Computed values

- Ba₇CuFe₆F₃₄ (C2/m, monoclinic): r2SCAN+U minimum Cu–F interatomic distance 1.86 Å, minimum Fe–F interatomic distance 1.91 Å, minimum Ba–F interatomic distance 2.59 Å
- Li2PbRuF8 (C2/m): DFT-r2SCAN minimum Ru–F interatomic distance 1.86 Å, minimum Li–F interatomic distance 1.90 Å, minimum Pb–F interatomic distance 2.39 Å
- CsPb₂NpO₆ (R3, rhombohedral): DFT-r2SCAN minimum Np–O interatomic distance 2.02 Å, minimum Pb–O interatomic distance 2.26 Å, minimum Cs–O interatomic distance 2.99 Å
- Fe3Rh2Pt (P4/mmm): DFT-r2SCAN minimum Fe–Rh interatomic distance 2.57 Å, minimum Fe–Pt interatomic distance 2.67 Å
- Pu₂BrF₄ (R3̄m, rhombohedral): DFT-r2SCAN minimum Pu–F interatomic distance 2.41 Å, minimum Br–F interatomic distance 3.28 Å
- EuCu3Fe4O12 (Im-3): r2SCAN+U minimum Cu–O interatomic distance 1.87 Å, minimum Fe–O interatomic distance 2.00 Å, minimum Eu–O interatomic distance 2.60 Å
- Ca₃C₃Se (P1, triclinic): DFT-r2SCAN nearest-neighbour C–C distance 1.32 Å, minimum Ca–C interatomic distance 2.46 Å, minimum Ca–Se interatomic distance 2.89 Å
- LaPdHg (P6̄2m, hexagonal): DFT-r2SCAN minimum Pd–Hg interatomic distance 2.86 Å, minimum La–Pd interatomic distance 3.13 Å
- FrKI₂ (R3̄m, rhombohedral): r2SCAN+rVV10 minimum K–I interatomic distance 3.54 Å, minimum Fr–I interatomic distance 3.87 Å
- MgZrZn₃ (Cmcm, orthorhombic): DFT-r2SCAN nearest-neighbour Zn–Zn distance 2.46 Å, minimum Mg–Zn interatomic distance 2.82 Å, minimum Zr–Zn interatomic distance 2.90 Å
- C₁₀H₁₈CdN₄O₈ (C2/m, monoclinic): r2SCAN+rVV10 minimum H–O interatomic distance 0.98 Å, minimum N–H interatomic distance 1.03 Å, minimum H–C interatomic distance 1.08 Å, minimum C–O interatomic distance 1.26 Å, minimum N–C interatomic distance 1.33 Å, nearest-neighbour C–C distance 1.40 Å
- Y4Ag2ZnAl (R-3m): DFT-r2SCAN minimum Y–Zn interatomic distance 3.07 Å, minimum Y–Ag interatomic distance 3.10 Å, minimum Y–Al interatomic distance 3.15 Å
- HfIrGa₅ (P4/mmm, tetragonal): DFT-r2SCAN minimum Ir–Ga interatomic distance 2.52 Å, nearest-neighbour Ga–Ga distance 2.74 Å, minimum Hf–Ga interatomic distance 2.86 Å
- Li₂TlNp₃Se₆ (C2/m, monoclinic): r2SCAN+rVV10 minimum Li–Se interatomic distance 2.78 Å, minimum Np–Se interatomic distance 2.87 Å, minimum Tl–Se interatomic distance 3.12 Å
- AgPtF₄ (I4/mcm, tetragonal): DFT-r2SCAN minimum Pt–F interatomic distance 1.96 Å, minimum Ag–F interatomic distance 2.49 Å
- CaMgInGa (F4̄3m, cubic): DFT-r2SCAN minimum Ca–Ga interatomic distance 3.11 Å, minimum Ca–In interatomic distance 3.11 Å, minimum Mg–In interatomic distance 3.11 Å
- Ca₂Pt₂P (C2/c, monoclinic): DFT-r2SCAN minimum Pt–P interatomic distance 2.41 Å, minimum Ca–Pt interatomic distance 2.93 Å
- CuNi₂TeO₆ (P1, triclinic): r2SCAN+U minimum Te–O interatomic distance 1.89 Å, minimum Cu–O interatomic distance 1.95 Å, minimum Ni–O interatomic distance 2.00 Å
- Pb(PF₆)Br (P1, triclinic): DFT-r2SCAN minimum P–F interatomic distance 1.58 Å, minimum Pb–F interatomic distance 2.55 Å, minimum Pb–Br interatomic distance 2.88 Å
- FeCoSb4 (P2/m): DFT-r2SCAN minimum Fe–Sb interatomic distance 2.55 Å, minimum Co–Sb interatomic distance 2.58 Å
- BiRhBr₆ (C2, monoclinic): r2SCAN+rVV10 minimum Rh–Br interatomic distance 2.50 Å, minimum Bi–Br interatomic distance 2.84 Å
- TiCu4Zn (Pmmm): DFT-r2SCAN nearest-neighbour Cu–Cu distance 2.56 Å, minimum Cu–Zn interatomic distance 2.58 Å, nearest-neighbour Ti–Ti distance 2.61 Å
- BaLa₂S₄ (Pnma, orthorhombic): r2SCAN+rVV10 minimum La–S interatomic distance 2.80 Å, minimum Ba–S interatomic distance 3.20 Å
- SrRhPdSn₂ (I4̄m2, tetragonal): DFT-r2SCAN minimum Pd–Sn interatomic distance 2.63 Å, minimum Rh–Sn interatomic distance 2.63 Å, minimum Sr–Sn interatomic distance 3.58 Å
- Ba₂NiSb₂ (Ibam, orthorhombic): r2SCAN+rVV10 minimum Ni–Sb interatomic distance 2.56 Å, minimum Ba–Ni interatomic distance 3.38 Å
- LaInTe₂ (R3m, rhombohedral): r2SCAN+rVV10 minimum La–Te interatomic distance 3.21 Å, minimum In–Te interatomic distance 3.40 Å
- ZrTiZn2 (P4/mmm): DFT-r2SCAN minimum Ti–Zn interatomic distance 2.70 Å, minimum Zr–Zn interatomic distance 2.89 Å
- KTl2NpF8 (I-4m2): DFT-r2SCAN minimum Np–F interatomic distance 2.20 Å, minimum K–F interatomic distance 2.74 Å, minimum Tl–F interatomic distance 2.77 Å
- Y₃RuIr₂In₂Sn (Amm2, orthorhombic): DFT-r2SCAN minimum Ru–Sn interatomic distance 2.68 Å, minimum Ru–In interatomic distance 2.77 Å, minimum Ir–Sn interatomic distance 2.82 Å, minimum Y–Ir interatomic distance 2.98 Å
- Fr5ClF4 (C2/m): r2SCAN+rVV10 minimum Fr–F interatomic distance 3.00 Å, minimum Fr–Cl interatomic distance 3.36 Å
- C12H24Cl4CuN6O8S2 (P-1): r2SCAN+rVV10 minimum C–Cl interatomic distance 1.73 Å, minimum N–Cu interatomic distance 2.01 Å
- Sc₄ZnS₂ (Cmcm, orthorhombic): DFT-r2SCAN minimum Sc–S interatomic distance 2.53 Å, minimum Sc–Zn interatomic distance 2.77 Å